First-principles data

AlPdLi2 (F-43m) by RPBE (remark: not checked against measurements) → product ρλ of resistivity and mean free path (constant mean free path) 8.52 ×10⁻¹⁶ Ω m²
Rh3La7 (P6_3mc), cell and coordinates from the r²SCAN meta-GGA by r2SCAN → product ρλ of resistivity and mean free path (constant mean free path, along a) 33.5 ×10⁻¹⁶ Ω m², product ρλ of resistivity and mean free path (constant mean free path, along c) 22.2 ×10⁻¹⁶ Ω m², product ρλ of resistivity and mean free path (constant mean free path, from the conductivity's mean over directions) 28.6 ×10⁻¹⁶ Ω m²
HgTl (Pm-3m), r2SCAN structure by PBEsol → product ρλ of resistivity and mean free path (constant mean free path) 8.99 ×10⁻¹⁶ Ω m²
AlPt3 (Pm-3m), cell and coordinates from the r²SCAN meta-GGA by LAK (remark: the lattice has imaginary phonons at 295 K in one or more functionals) → product ρλ of resistivity and mean free path (constant mean free path) 10.1 ×10⁻¹⁶ Ω m²
HfNiP (Pnma), r2SCAN structure, axes b < a < c by HSE06 → product ρλ of resistivity and mean free path (constant mean free path, along a) 16.4 ×10⁻¹⁶ Ω m², product ρλ of resistivity and mean free path (constant mean free path, along b) 29.1 ×10⁻¹⁶ Ω m², product ρλ of resistivity and mean free path (constant mean free path, along c) 25.5 ×10⁻¹⁶ Ω m², product ρλ of resistivity and mean free path (constant mean free path, from the conductivity's mean over directions) 22.3 ×10⁻¹⁶ Ω m²
Ni2ZrSi2 (I4/mmm), cell and coordinates from the r²SCAN meta-GGA by PBEsol → product ρλ of resistivity and mean free path (constant mean free path, along a) 11.5 ×10⁻¹⁶ Ω m², product ρλ of resistivity and mean free path (constant mean free path, along c) 7.27 ×10⁻¹⁶ Ω m², product ρλ of resistivity and mean free path (constant mean free path, from the conductivity's mean over directions) 9.64 ×10⁻¹⁶ Ω m²
ZnNaSb (P4/nmm), cell and coordinates from the r²SCAN meta-GGA by PBEsol (remark: it has a gap, or nearly one, in some functional, so may be no metal) → product ρλ of resistivity and mean free path (constant mean free path, along a) 61.7 ×10⁻¹⁶ Ω m², product ρλ of resistivity and mean free path (constant mean free path, along c) 381 ×10⁻¹⁶ Ω m², product ρλ of resistivity and mean free path (constant mean free path, from the conductivity's mean over directions) 85.7 ×10⁻¹⁶ Ω m²
Pb2Y (Cmcm), at the r2SCAN equilibrium geometry, lattice constants ordered c < a < b by PBEsol → product ρλ of resistivity and mean free path (constant mean free path, along a) 17.3 ×10⁻¹⁶ Ω m², product ρλ of resistivity and mean free path (constant mean free path, along b) 19.2 ×10⁻¹⁶ Ω m², product ρλ of resistivity and mean free path (constant mean free path, along c) 11.4 ×10⁻¹⁶ Ω m², product ρλ of resistivity and mean free path (constant mean free path, from the conductivity's mean over directions) 15.2 ×10⁻¹⁶ Ω m²
LaMgAg (P-62m), r2SCAN structure by r²SCAN+SOC → product ρλ of resistivity and mean free path (constant mean free path, along a) 22.8 ×10⁻¹⁶ Ω m², product ρλ of resistivity and mean free path (constant mean free path, along c) 11.2 ×10⁻¹⁶ Ω m², product ρλ of resistivity and mean free path (constant mean free path, from the conductivity's mean over directions) 17.0 ×10⁻¹⁶ Ω m²
ZnNi2La2 (Immm), structure optimized with r2SCAN, axes chosen so that c > b > a by PBEsol → product ρλ of resistivity and mean free path (constant mean free path, along a) 12.7 ×10⁻¹⁶ Ω m², product ρλ of resistivity and mean free path (constant mean free path, along b) 13.7 ×10⁻¹⁶ Ω m², product ρλ of resistivity and mean free path (constant mean free path, along c) 21.8 ×10⁻¹⁶ Ω m², product ρλ of resistivity and mean free path (constant mean free path, from the conductivity's mean over directions) 15.2 ×10⁻¹⁶ Ω m²
Lu3Cu3Ga8 (Immm), r2SCAN structure, axes a < b < c by r2SCAN → product ρλ of resistivity and mean free path (constant mean free path, along a) 23.3 ×10⁻¹⁶ Ω m², product ρλ of resistivity and mean free path (constant mean free path, along b) 21.1 ×10⁻¹⁶ Ω m², product ρλ of resistivity and mean free path (constant mean free path, along c) 33.4 ×10⁻¹⁶ Ω m², product ρλ of resistivity and mean free path (constant mean free path, from the conductivity's mean over directions) 25.0 ×10⁻¹⁶ Ω m²
In2IrSr (Cmcm), DFT-r2SCAN optimised structure, a0 < c0 < b0 by PBEsol → product ρλ of resistivity and mean free path (constant mean free path, along a) 13.1 ×10⁻¹⁶ Ω m², product ρλ of resistivity and mean free path (constant mean free path, along b) 32.4 ×10⁻¹⁶ Ω m², product ρλ of resistivity and mean free path (constant mean free path, along c) 15.2 ×10⁻¹⁶ Ω m², product ρλ of resistivity and mean free path (constant mean free path, from the conductivity's mean over directions) 17.3 ×10⁻¹⁶ Ω m²
Sc4BCl6 (Pbam), at the r2SCAN equilibrium geometry, lattice constants ordered c < a < b by r2SCAN → product ρλ of resistivity and mean free path (constant mean free path, along a) 233 ×10⁻¹⁶ Ω m², product ρλ of resistivity and mean free path (constant mean free path, along b) 219 ×10⁻¹⁶ Ω m², product ρλ of resistivity and mean free path (constant mean free path, along c) 21.1 ×10⁻¹⁶ Ω m², product ρλ of resistivity and mean free path (constant mean free path, from the conductivity's mean over directions) 53.3 ×10⁻¹⁶ Ω m²
Mg4Rh7As6 (Im-3m), r2SCAN structure by r2SCAN → product ρλ of resistivity and mean free path (constant mean free path) 28.1 ×10⁻¹⁶ Ω m²
InPtLi2 (F-43m), cell and coordinates from the r²SCAN meta-GGA by r2SCAN → product ρλ of resistivity and mean free path (constant mean free path) 9.46 ×10⁻¹⁶ Ω m²
Ru2LuSi2 (I4/mmm), cell and coordinates from the r²SCAN meta-GGA by PBEsol → product ρλ of resistivity and mean free path (constant mean free path, along a) 15.3 ×10⁻¹⁶ Ω m², product ρλ of resistivity and mean free path (constant mean free path, along c) 9.77 ×10⁻¹⁶ Ω m², product ρλ of resistivity and mean free path (constant mean free path, from the conductivity's mean over directions) 12.9 ×10⁻¹⁶ Ω m²